First-principles data

According to PBEsol, InTlF<sub>6</sub> (R-3) has a calculated direct gap E<sub>g</sub>,dir of 2.767 eV.

According to HSE06, Co2PtCu (P4mm) has a magnetic moment per atom of 1.0 Bohr magnetons per atom.